DFT results

We ran HISS on V_O near the a-Al2O3/a-SiO2 interface (2.1 Å into the amorphous Al2O3 from interface 1, total charge +2, reaction: H in the O vacancy + H on a nearby anion → the vacancy + H2) (remark: one path at one site in one model; an end point may not be fully relaxed; may include a change elsewhere in the stack; the path dips below its start; the reactants have a lower arrangement; not checked against measurements) and found that its forward barrier height is 1.03 eV and its reaction energy is -0.10 eV.

We ran r2SCAN meta-GGA on trivalent Ge center back-bonded to two Ge atoms and one O atom near the Ge(001)/GeO2 interface (0.9 Å into the Ge from interface 1, total charge 0, reaction: Ge• + HF → Ge-F + H) (remark: one path at one site in one model; a route with other bond changes is lower; an end point may not be fully relaxed; more than one step, with one saddle converged; the path dips below its start; not checked against measurements) and found that its forward barrier height is 1.55 eV.

When an O vacancy near the interface of SiO2 on the polar faces of 4H-SiC (5.2 Å into the amorphous SiO2 from interface 1, the Si face, (0001), of 4H-SiC against SiO2, total charge 0, reaction: Si-Si + a free H atom → Si• + H-Si, or a bridge of H) is calculated with HISS (remark: one path at one site in one model; the climb out of an intermediate well exceeds this barrier; more than one step, with one saddle converged; not checked against measurements), the forward barrier height is 0.07 eV.

We ran r2SCAN meta-GGA on a dangling bond of Si3≡Si• type near the Si(001)/Al2O3 interface (0.5 Å into the Si from interface 2, the lower (001) face of Si against Al2O3, total charge 0, reaction: Si-F + H2O → Si-OH + HF) (remark: one path at one site in one model; not checked against measurements) and found that its forward barrier height is 1.36 eV, its activation energy of the reverse reaction is 1.00 eV and its reaction energy is 0.36 eV.

We ran r2SCAN meta-GGA on a Si dangling bond (backed by two Si and one Ge, a model of the Pb1 centre) near the interface of SiO2 on fully strained Si0.5Ge0.5(001) (a_∥ = a_Si) (1.0 Å into the Si0.5Ge0.5 from interface 1, total charge 0, reaction: Si• + H2O → Si-OH + H) (remark: one path at one site in one model; the released atom ends up bonded, not free; an end point may not be fully relaxed; not checked against measurements) and found that its forward barrier height is 1.76 eV.

When an O vacancy near the interface of HfO2/SiO2 on Si(001) (model 2) (0.5 Å into the amorphous SiO2 from interface 1, the upper (001) face of Si against SiO2, total charge 0, reaction: Si-Si + H2O → Si-OH + H-Si) is calculated with HSE06 hybrid DFT (remark: one path at one site in one model; the bonds that change differ from those named; not checked against measurements), the forward barrier height is 2.57 eV, the activation energy of the reverse reaction is 2.40 eV and the reaction energy is 0.17 eV.

When a two-Si-backed N dangling-bond trap near the Si3N4-on-Si(001) interface (1.6 Å into the amorphous Si3N4 from interface 1, total charge 0, reaction: N-H → bare N + H in a nearby bond) is calculated with r2SCAN meta-GGA (remark: one path at one site in one model; the bonds that change differ from those named; not checked against measurements), the forward barrier height is 2.28 eV.